Calculated properties

a-InGaZnO (In:Ga:Zn = 2:1:1), O atom (bonded to 1 In, 1 Ga and 2 Zn; 3.13 Å from the defect) at an O vacancy holding one H (charge -1; as H on metal; the missing O was bonded to 2 In and 2 Zn; nearest metals Zn at 1.5 Å, In at 2.1 Å, In at 2.2 Å, Zn at 2.4 Å and In at 3.4 Å) by DFT-r2SCAN (remark: not checked against measurements; a learned potential made the glass; it may ionize in a larger cell; metals trap two of the electrons, and in HSE06 such forms are almost never as stable as charge +1; without the cell's charged background, about 0.2 eV higher per unit of positive charge; with the core hole its sign may differ) -> initial-state oxygen 1s core-electron binding energy minus its mean value in the film without defects 0.16 eV, change in the atom's initial-state O 1s binding energy on introducing the defect 0.34 eV
single gas-phase pair of neutral Ta atoms, lowest state identified, atoms colliding head-on, vs. initial relative kinetic energy by scalar-relativistic LDA (remark: not checked against measurements; lacks spin-orbit coupling, which matters here) -> distance of closest approach at 1 eV 1.681 Å, distance of closest approach at 3 eV 1.640 Å, distance of closest approach at 10 eV 1.537 Å, distance of closest approach at 30 eV 1.385 Å, distance of closest approach at 100 eV 1.174 Å
free-standing (111) slab of polar orthorhombic (Pca21) Hf0.5Zr0.5O2 with 4 cation layers, polarization along c, alternating Hf and Zr planes, 1 F⁻ adsorbed on the positive surface and as many O replaced by F on the negative surface per 45 Å² cell by r²SCAN+rVV10 (remark: not checked against measurements) -> cation sublattice layer spacing L1–L2 (L1 at the positive face of the polarization P) 2.953 Å, cation sublattice layer spacing L2–L3 (L1 at the positive face of the polarization P) 2.948 Å, cation sublattice layer spacing L3–L4 (L1 at the positive face of the polarization P) 2.936 Å
bare RuAl(110), surface Al atom (bonded to 6 Ru and 4 Al, and to Cl and Nb of the adsorbate; level with the adsorbate-free surface's top heavy atom) beside reacted NbCl5 (split into Cl3Nb (on Al and Ru) and 2 × Cl (on Al and Ru)), coverage 1.00 per nm² by r²SCAN ΔSCF on r²SCAN+rVV10 geometries (remark: its lab check passed, but had no case like this; other products may be lower) -> EB(Al 2p3/2) − EB(substrate Al 2p3/2) 0.83 eV, initial-state component of the Al 2p3/2 binding energy shift with respect to the substrate line 0.89 eV, Al 2p3/2 core-level shift from the substrate line (final-state part only) -0.06 eV
sinoite (disilicon dinitride oxide), As interstitial (As(i)) by DD-RSH-CAM -> shortest As–N separation, defect charge +3 2.04 Å, shortest As–O separation, defect charge +2 2.02 Å, shortest As–N separation, defect charge +1 2.15 Å, shortest As–O separation, defect charge 0 2.06 Å, shortest As–O separation, defect charge -1 2.12 Å, shortest As–Si separation, defect charge -3 2.21 Å
W–O bond cleavage in WO2(OH)-OWO2OH (a cluster model of WO3) by H2SO4 in aqueous solution, with 3 extra waters treated explicitly, 1 mol L⁻¹ preassembled etchant, metal first coordinates the incoming group by ωB97M-V/SMD//B3LYP-D4 (remark: this method missed its lab check; includes the metal's uptake of water; the metal may hold too few waters; forms with a further bridge, which can be much lower, were left out) -> electronic energy ΔE of the product complex referenced to the free reactants -60.6 kJ mol⁻¹
amorphous indium zinc oxide with an atomic In:Zn ratio of 1:5, O atom (bonded to 4 Zn; 2.76 Å from the defect) at an O vacancy holding one H (charge +1; as H on metal; the missing O was bonded to 1 In and 4 Zn; nearest metals Zn at 1.8 Å, Zn at 2.2 Å, In at 2.2 Å, Zn at 2.6 Å and Zn at 2.7 Å) by DFT-r2SCAN (remark: not checked against measurements; a learned potential made the glass; without the cell's charged background, about 0.2 eV higher per unit of positive charge; with the core hole its sign may differ) -> initial-state oxygen 1s core-electron binding energy minus its mean value in the film without defects 0.47 eV, change in the atom's initial-state O 1s binding energy on introducing the defect 0.23 eV
the aqueous equilibrium [Sn(HO2)2(OH)4]²⁻ + H2O2 ⇌ [Sn(HO2)3(OH)3]²⁻ + H2O, ligand, in any protonation state: peroxide by r²SCAN-D4/SMD//B3LYP-D4 with 12 explicit outer waters (remark: not checked against measurements, and ωB97M-V/SMD's mean absolute error on binding constants is 1.8 log units) -> common logarithm of the reaction equilibrium constant at 25 °C 2.6